Computed values

Mg2SnSiN4 [I-42m]
functional: r2SCAN+D3(BJ)
mh* (harmonic average over directions): 1.382 m_e

SrAlGaS2Se2 [Ama2]
functional: DFT (PBEsol)
mh* (harmonic average over directions): 0.739 m_e
GH: 22.52 GPa
modulus of elasticity (Hill average): 56.10 GPa
highest zone-center phonon frequency of the computed cell: 441.5 1/cm
formation energy referenced to the Cccm phases of SrGa2S2Se2 and SrAl2S2Se2: 0.987 meV/atom
Poisson's ratio (Voigt–Reuss–Hill average): 0.246

YTlSnI6 [P312]
functional: DFT (r2SCAN)
mh* (harmonic average over directions): 2.434 m_e

Mg3BN3 [P4/mmm]
functional: mBJ
remark: doubtful
mh* (harmonic average over directions): 1.168 m_e

HfSe2BrCl [P1]
functional: r2SCAN+D3(BJ)
mh* (harmonic average over directions): 1.836 m_e
highest zone-center phonon frequency of the computed cell: 319.7 1/cm
formation energy referenced to the P-1 phases of HfSe2Cl2 and HfSe2Br2: 4.282 meV/atom

Ga2AlAsSe2S [Cm]
functional: TASK
mh* (harmonic average over directions): 0.656 m_e

CaAg2S2 [I4/mmm]
functional: WC
mh* (harmonic average over directions): 0.465 m_e

AuTlI3Br [Cc]
functional: r2SCAN+rVV10
remark: doubtful
mh* (harmonic average over directions): 1.228 m_e

ordered Na0.5Li1.5BeTeS [Cm]
functional: DFT (r2SCAN)
remark: doubtful
mh* (harmonic average over directions): 0.597 m_e

BaNiF6 [R-3]
functional: PBEsol+U
remark: doubtful
mh* (harmonic average over directions): 3.083 m_e

K3H2F [P-3m1]
functional: r2SCAN+D3(BJ)+SOC
remark: doubtful
mh* (harmonic average over directions): 2.513 m_e

TaNbAs2O10 [Amm2]
functional: r2SCAN+D3(BJ)
mh* (harmonic average over directions): 1.699 m_e

MgP2 [Pna2_1]
functional: DFT (LDA)
mh* (harmonic average over directions): 0.780 m_e

Ba2CdO3 [P-3m1]
functional: mBEEF
mh* (harmonic average over directions): 1.029 m_e

TiSi5C6 [P3m1]
functional: DFT (r2SCAN)
mh* (harmonic average over directions): 0.843 m_e

ordered Ca0.5Ba0.5TiO3 [Amm2]
functional: WC
mh* (harmonic average over directions): 1.253 m_e

Cs3AgAuI [I4/mmm]
functional: DFT (PBEsol)
mh* (harmonic average over directions): 0.247 m_e
GH: 7.08 GPa
modulus of elasticity (Hill average): 17.72 GPa
highest zone-center phonon frequency of the computed cell: 76.48 1/cm
formation energy referenced to the P4/mmm phases of Cs3Au2I and Cs3Ag2I: 2.512 meV/atom
Poisson's ratio (Voigt–Reuss–Hill average): 0.252

NaAg2TiF7 [Cm]
functional: DFT (r2SCAN)
remark: doubtful
mh* (harmonic average over directions): 4.520 m_e

ordered Al0.5Ga0.5As0.75Sb0.25 [Amm2]
functional: HSE03
mh* (harmonic average over directions): 0.180 m_e

BeCu2GeS4 [I-42m]
functional: DFT (LDA)
mh* (harmonic average over directions): 0.310 m_e
GH: 44.03 GPa
modulus of elasticity (Hill average): 115.1 GPa
single-crystal elastic constant C11: 133.7 GPa
single-crystal elastic constant C12: 79.10 GPa

ordered AlP0.75As0.25 [R3m]
functional: DFT (r2SCAN)
mh* (harmonic average over directions): 0.364 m_e

BeAu2I3Br [Cm]
functional: DFT (PBEsol)
mh* (harmonic average over directions): 0.341 m_e

MgGeTe2 [R-3m]
functional: AM05
remark: doubtful: the gap is so narrow that the bands may be inverted
mh* (harmonic average over directions): 0.720 m_e

RbBeBr2Cl [Cmc2_1]
functional: r2SCAN+D3(BJ)
remark: doubtful
mh* (harmonic average over directions): 1.727 m_e

ZnHfO3 [R-3]
functional: LDA+U
remark: doubtful
mh* (harmonic average over directions): 1.566 m_e

Cd2Mg4SOTe4 [C2]
functional: DFT (r2SCAN)
remark: doubtful
mh* (harmonic average over directions): 0.422 m_e

MgGeO3 [R32]
functional: MS0
remark: doubtful
mh* (harmonic average over directions): 2.469 m_e

LaBi4AgS8 [R3m]
functional: DFT (r2SCAN)
mh* (harmonic average over directions): 1.160 m_e

HgPb3Se3Te [R3m]
functional: mBEEF
mh* (harmonic average over directions): 0.930 m_e

Sc4GeO8 [C2/m]
functional: DFT (LDA)
remark: doubtful
mh* (harmonic average over directions): 6.551 m_e

ordered In0.6Ga0.2Al0.2P [R3m]
functional: r2SCAN+rVV10
mh* (harmonic average over directions): 0.231 m_e

Al2Ga2TiO8 [C2/m]
functional: DFT (PBEsol)
remark: doubtful
mh* (harmonic average over directions): 3.509 m_e